Simulation summary

| Crystal | Space group | Functional | Result |
|---|---|---|---|
| Ir5 Nb3 | #65 | r2SCAN meta-GGA | Nb 4d projected DOS at the Fermi level (states/eV per Nb atom) 0.79; Ir 5d projected DOS at the Fermi level (states/eV per Ir atom) 0.42 |
| Ba3Zn11 | Immm | r2SCAN meta-GGA | Ba 5d projected DOS at the Fermi level (states/eV per Ba atom) 1.11; Zn 3d projected DOS at the Fermi level (states/eV per Zn atom) 0.007 |
| Ga2 Rh1 Y5 | #55 | r2SCAN meta-GGA | Y 4d projected DOS at the Fermi level (states/eV per Y atom) 0.66; Rh 4d projected DOS at the Fermi level (states/eV per Rh atom) 0.17; Ga 4s projected DOS at the Fermi level (states/eV per Ga atom) 0.014; Ga 4p projected DOS at the Fermi level (states/eV per Ga atom) 0.62 |
| C4 Hf1 Nb2 Ta1 | #10 | r2SCAN meta-GGA | Hf 5d projected DOS at the Fermi level (states/eV per Hf atom) 0.20; Ta 5d projected DOS at the Fermi level (states/eV per Ta atom) 0.37; Nb 4d projected DOS at the Fermi level (states/eV per Nb atom) 0.63; C 2p projected DOS at the Fermi level (states/eV per C atom) 0.17 |
| Ba2 Rh1 Sn4 Zn3 | #115 | r2SCAN meta-GGA | Ba 5d projected DOS at the Fermi level (states/eV per Ba atom) 0.57; Rh 4d projected DOS at the Fermi level (states/eV per Rh atom) 1.06; Zn 3d projected DOS at the Fermi level (states/eV per Zn atom) 0.012; Sn 5s projected DOS at the Fermi level (states/eV per Sn atom) 0.073; Sn 5p projected DOS at the Fermi level (states/eV per Sn atom) 0.54 |
| Fe6 Ir1 Pt1 | #123 | r2SCAN meta-GGA | Fe 3d projected DOS at the Fermi level (states/eV per Fe atom) 0.48; Ir 5d projected DOS at the Fermi level (states/eV per Ir atom) 0.25; Pt 5d projected DOS at the Fermi level (states/eV per Pt atom) 0.38 |
| B2 Rh7 Sr3 | #166 | r2SCAN meta-GGA | Sr 4d projected DOS at the Fermi level (states/eV per Sr atom) 0.22; Rh 4d projected DOS at the Fermi level (states/eV per Rh atom) 0.78; B 2p projected DOS at the Fermi level (states/eV per B atom) 0.19 |
| Zr3NiRh2 | Cmmm | r2SCAN meta-GGA | Zr 4d projected DOS at the Fermi level (states/eV per Zr atom) 0.99; Ni 3d projected DOS at the Fermi level (states/eV per Ni atom) 0.90; Rh 4d projected DOS at the Fermi level (states/eV per Rh atom) 0.57 |